Crystal; Theory; Remark; Base-10 logarithm of the per-site forward rate constant in s⁻¹ at 200 °C and unit coverages; Base-10 logarithm of the per-site forward rate constant in s⁻¹ at 300 °C and unit coverages; Base-10 logarithm of the per-site forward rate constant in s⁻¹ at 400 °C and unit coverages; log10 of the reverse rate coefficient in s⁻¹ per surface site at 300 °C, for unit coverages of the reacting species
surface reaction RhCl(CO)2(ads) + H(ads) → Rh(CO)2(ads) + HCl(ads) on the Si-terminated (011) surface of MnP-type RhSi (lattice parameters b < a < c); harmonic transition-state theory on rev-vdW-DF2; this method missed its lab check on barriers; 0.6; 3.1; 4.9; 6.7